Computed values

Formula  Space group  System  Functional  Computed Eg [eV]  measured
SiGe  Pm  +1.6% uniaxial strain along [010], other dimensions held  HSE06@PBE  0.69  Si0.5Ge0.5 (alloy, amorphous): optical gap 1.45 eV (film, hydrogenated a-Si,Ge:H, about 50 at.% Ge, glow discharge, Tauc plot)
Ti8Al2C3N3  P-3m1  lattice fixed to that of Hf8Al2C3N3  PW91  0.00  -
ZrAl  P4/mmm  uniaxial ε_[001] = +1.6%, ε⊥ = 0  r²SCAN  0.00  unstrained ZrAl (Cmcm): band gap 0 eV (metallic, no gap)
In2Ga6Te3Se5  P3m1  -  HSE06@PBE  1.06  -